1. trigonal Pt3Pd2Zn4(0001) slab (P-3m1), 8.0 Å thick film: HSE06 theoretical bandgap energy 0.0 eV
2. triclinic ZnCuMo2O8 (P-1): PBEsol (remark: doubtful: the gap is so narrow that the bands may be crossed or inverted) theoretical bandgap energy 0.0 eV
3. pyrite-type iron ditelluride(001) slab, 6.2 Å thick film: HSE06 theoretical bandgap energy 1.8 eV [experiment: bulk FeTe2 (Pnnm): band gap = 0.92 eV (thermal gap)]
4. Ru2Co3 (C2/m), (100) surface, 3.6 Å film: HSE06 theoretical bandgap energy 0.0 eV
5. tetragonal Sc2VAsO8 (I-4m2): DD-r2SCANH theoretical bandgap energy 5.6 eV
6. PtNi2 (I41/amd), (001) surface, 16.5 Å film: PBEsol+DMFT theoretical bandgap energy 0.0 eV
7. cubic FeCoAl2 (Fm-3m): PBEsol+DMFT theoretical bandgap energy 0.0 eV
8. CuSn2 (Pnma), (001) surface, 17.6 Å film: HISS+SOC theoretical bandgap energy 0.0 eV
9. tetragonal CaY2As2(100) slab (P4/mbm), 7.8 Å thick film: HSE06 theoretical bandgap energy 0.3 eV
10. monoclinic PtPd8As2 (C2/m): HSE06 theoretical bandgap energy 0.0 eV
11. hexagonal BaPdP(11-20) slab (P63/mmc), 4.2 Å thick film: HSE06 theoretical bandgap energy 0.0 eV
12. LaY4Al5 (P4/mmm): HSE03+SOC theoretical bandgap energy 0.0 eV
13. trigonal V2Mo3Cr4(10-10) slab (P-3m1), 3.6 Å thick film: HSE06 theoretical bandgap energy 0.0 eV
14. Hf2ZrScAl6 (C2): vdW-DF3-opt2 theoretical bandgap energy 0.0 eV
15. cubic TiPdZnAl(110) slab (F-43m), 6.5 Å thick film: PBEsol theoretical bandgap energy 0.0 eV
16. rhombohedral strontium carbonate (R32): RS-DDH theoretical bandgap energy 8.3 eV
17. Cu3Sc2AlSiSe8 (P-4): TASK theoretical bandgap energy 1.7 eV
18. La2YRhPd2Sn3 (Amm2), (010) surface, 13.1 Å film: HISS theoretical bandgap energy 0.0 eV
19. orthorhombic Ti2Sn(001) slab (Cmcm), 8.9 Å thick film: BEEF-vdW theoretical bandgap energy 0.0 eV
20. C40 tantalum digermanide: SCAN theoretical bandgap energy 0.0 eV [experiment: band gap = 0 eV (C40, a metal, no gap)]
21. tetragonal NbRu2Al(110) slab (P4/mmm), 6.5 Å thick film: r2SCAN+rVV10 theoretical bandgap energy 0.0 eV
22. BaThSb2 (R-3m), (11-20) surface, 9.2 Å film: HSE06 theoretical bandgap energy 0.8 eV
23. monoclinic Ir2In5(001) slab (C2/c), 11.4 Å thick film: HSE06 theoretical bandgap energy 0.0 eV
24. trigonal La6Ag2Zn(11-20) slab (P-3m1), 10.9 Å thick film: HSE06 theoretical bandgap energy 0.0 eV
25. MnPt6Zn5 (Cmmm): HSE06 (remark: not the ground state) theoretical bandgap energy 0.0 eV
26. monoclinic CdFeGe2O6 (C2/c): PBEsol+DMFT theoretical bandgap energy 0.7 eV
27. trigonal Zr6CO2 (P-31m): LAK theoretical bandgap energy 0.0 eV
28. monoclinic Gd2SCl4(001) slab (C2/c), 6.8 Å thick film: r²SCAN theoretical bandgap energy 2.6 eV
29. monoclinic MnCo4Ni2 (Cm): PBEsol+SOC theoretical bandgap energy 0.0 eV
30. Fe8N (I4/mmm), (101) surface, 4.1 Å film: HSE06 theoretical bandgap energy 0.0 eV
31. monoclinic Cd3ZnS3Te (Cm): r²SCAN theoretical bandgap energy 0.7 eV
32. monoclinic TaHf2S4Te2 (Cm): HISS theoretical bandgap energy 0.0 eV